Crystal; Symmetry; System; Method; Electron affinity [eV]
zinc-blende CuCl(110) surface; F-43m; film 9.4 angstroms in thickness; DFT-PBEsol; 4.19